4H-SiC, oxygen–oxygen defect pair (O_C–O_C), 4H polytype, charge +1, spin 1/2, on the hexagonal site of C and the hexagonal site of C, about C1 symmetry, nucleus: C with 4 Si at 1.87 to 1.89 Å, 1.87 Å from the atom with the most spin by DD-PBE0 on HSE06 geometries (remark: this charge is never the stable one) → A_iso(¹³C) 33.4 MHz, anisotropic ¹³C HFC A_aniso (A∥ = A_iso + 2A_aniso) 5.57 MHz, spin density integrated over the atom's Voronoi cell 0.065 electrons